DFT results

[HSE06] CaMnSe2 in I41/amd, no. 141: calculated E_gap = 2.57 eV